Computed values

CsCl-type caesium auride, +1% strain applied along the [110] axis
functional: DFT-PBE
density ρ: 6.523 g/cc
average nearest-neighbor distance: 3.776 Å
shortest Cs–neighbor distance in the first coordination shell: 3.776 Å
longest Cs bond length in the first coordination shell: 3.809 Å
mean ε_trans: -0.240 %
experiment: unstrained CsAu (CsCl type, Pm-3m): density = 7.065 g/cm³

NbAg (P-6m2)
functional: DFT-PBEsol
density ρ: 9.807 g/cc
average nearest-neighbor distance: 2.811 Å
lattice parameter along the a axis: 2.811 Å
c lattice constant: 4.969 Å
Ag-site bond length averaged over the 12 nearest neighbours: 2.889 Å

CdZn5O6 (P-4m2)
functional: DFT-PBE
density ρ: 5.662 g/cc
average nearest-neighbor distance: 2.025 Å
lattice parameter along the a axis: 3.322 Å
c lattice constant: 14.23 Å
Cd-site bond length averaged over the 4 nearest neighbours: 2.216 Å

zinc metagermanate (C2/m)
functional: DFT-PBE
density ρ: 5.639 g/cc
average nearest-neighbor distance: 1.874 Å
lattice parameter along the a axis: 12.51 Å
unit cell dimension b: 3.036 Å
c lattice constant: 5.978 Å
interaxial angle β in the conventional cell: 105.3 degrees

PdNiZnAg (Cm)
functional: DFT-PBE
density ρ: 9.658 g/cc
average nearest-neighbor distance: 2.663 Å
lattice parameter along the a axis: 8.831 Å
unit cell dimension b: 2.825 Å
c lattice constant: 4.755 Å
interaxial angle β in the conventional cell: 101.2 degrees

ordered W0.5Mo0.5Se3 (P4/mmm)
functional: DFT-PBEsol
density ρ: 5.353 g/cc
average nearest-neighbor distance: 2.442 Å
lattice parameter along the a axis: 4.888 Å
c lattice constant: 9.785 Å
Se-site bond length averaged over the 2 nearest neighbours: 2.445 Å

ordered Ga0.5Al0.5N (Pmn2_1)
functional: DFT (LDA)
density ρ: 4.846 g/cc
average nearest-neighbor distance: 1.896 Å
lattice parameter along the a axis: 3.125 Å
unit cell dimension b: 10.81 Å
c lattice constant: 5.058 Å

ordered Zr0.25Ti0.75O2 (P-4m2)
functional: DFT-PBE
density ρ: 4.045 g/cc
average nearest-neighbor distance: 1.982 Å
lattice parameter along the a axis: 3.861 Å
c lattice constant: 9.993 Å
Zr-site bond length averaged over the 6 nearest neighbours: 2.089 Å

titanium(IV) carbide (P6_3mc)
functional: DFT-PBEsol
density ρ: 4.528 g/cc
average nearest-neighbor distance: 2.014 Å
lattice parameter along the a axis: 3.139 Å
c lattice constant: 41.18 Å
Ti-site bond length averaged over the 4 nearest neighbours: 2.085 Å
experiment: TiC (Fm-3m): density = 4.94 g/cm³ (theoretical density)

MgNb3 (Fm-3m)
functional: DFT-PBEsol
density ρ: 7.042 g/cc
average nearest-neighbor distance: 2.852 Å
lattice parameter along the a axis: 6.587 Å
shortest Nb nearest-neighbor distance: 2.852 Å

CaCoSO (Cmcm)
functional: DFT-PBE
density ρ: 3.938 g/cc
average nearest-neighbor distance: 2.166 Å
lattice parameter along the a axis: 3.634 Å
unit cell dimension b: 12.04 Å
c lattice constant: 5.668 Å
Ca-site bond length averaged over the 10 nearest neighbours: 2.873 Å

GeWSe4 (P2/m)
functional: rev-vdW-DF2
density ρ: 7.042 g/cc
average nearest-neighbor distance: 2.546 Å
lattice parameter along the a axis: 5.810 Å
unit cell dimension b: 3.514 Å
c lattice constant: 6.614 Å
interaxial angle β in the conventional cell: 92.04 degrees

ordered Cd0.5Zn0.5S (P-4m2)
functional: DFT (LDA)
density ρ: 4.761 g/cc
average nearest-neighbor distance: 2.354 Å
lattice parameter along the a axis: 3.884 Å
c lattice constant: 5.594 Å
Zn-site bond length averaged over the 4 nearest neighbours: 2.311 Å

In3AsSb2 (Cc), ordered P1 structure with 56% unlike-atom pairs
functional: DFT-PBE
density ρ: 5.380 g/cc
average nearest-neighbor distance: 2.750 Å
lattice parameter along the a axis: 7.939 Å
unit cell dimension b: 13.77 Å
c lattice constant: 7.936 Å
interaxial angle β in the conventional cell: 109.4 degrees

Pb3HfTi2O9 (P4/mmm)
functional: DFT-PBE
density ρ: 8.752 g/cc
average nearest-neighbor distance: 2.151 Å
lattice parameter along the a axis: 4.051 Å
c lattice constant: 12.02 Å
Hf-site bond length averaged over the 6 nearest neighbours: 2.056 Å

B4C2Sn (R3m)
functional: rev-vdW-DF2
density ρ: 4.678 g/cc
average nearest-neighbor distance: 1.760 Å
lattice parameter along the a axis: 2.781 Å
c lattice constant: 29.56 Å
avg. 1NN shell distance (B site): 1.724 Å

ZrTiSe4 (P-4m2)
functional: DFT-PBEsol
density ρ: 5.738 g/cc
average nearest-neighbor distance: 2.613 Å
lattice parameter along the a axis: 4.498 Å
c lattice constant: 6.507 Å
Se-site bond length averaged over the 2 nearest neighbours: 2.613 Å

Sn3ZnO4 (Pm-3m)
functional: DFT-PBE
density ρ: 6.553 g/cc
average nearest-neighbor distance: 2.487 Å
lattice parameter along the a axis: 4.974 Å
Sn-site bond length averaged over the 6 nearest neighbours: 2.487 Å

In2SeS (Cm), Cm order with 50% unlike pairs
functional: PBE+D3(BJ)
density ρ: 5.086 g/cc
average nearest-neighbor distance: 2.575 Å
lattice parameter along the a axis: 16.56 Å
unit cell dimension b: 3.959 Å
c lattice constant: 13.70 Å
interaxial angle β in the conventional cell: 97.84 degrees

FeMo2 (P-3m1), ordered P-3m1 structure with 67% unlike-atom pairs
functional: DFT-PBEsol
density ρ: 9.842 g/cc
average nearest-neighbor distance: 2.585 Å
lattice parameter along the a axis: 4.288 Å
c lattice constant: 5.250 Å

AuO4I (I-42m)
functional: PBE+D3(BJ)
density ρ: 6.690 g/cc

ordered Mg0.5Zn0.5SnO2 (P4/nmm)
functional: PBE+D3(BJ)
density ρ: 5.527 g/cc
average nearest-neighbor distance: 2.068 Å
lattice parameter along the a axis: 3.879 Å
c lattice constant: 15.62 Å
Mg-site bond length averaged over the 4 nearest neighbours: 1.999 Å

rock-salt ZrN (Fm-3m), +1.5% biaxial strain in the (001) plane
functional: DFT-PBE
density ρ: 7.042 g/cc
average nearest-neighbor distance: 2.282 Å
shortest Zr–neighbor distance in the first coordination shell: 2.282 Å
longest Zr bond length in the first coordination shell: 2.332 Å
strain perpendicular to the (001) plane: -0.642 %
experiment: unstrained ZrN (cubic, Fm-3m): density = 7.09 g/cm³ (298 K)

Li2TaSbN4 (C2/m)
functional: DFT (LDA)
density ρ: 7.391 g/cc
average nearest-neighbor distance: 2.120 Å
lattice parameter along the a axis: 10.19 Å
unit cell dimension b: 3.071 Å
c lattice constant: 5.419 Å
interaxial angle β in the conventional cell: 99.21 degrees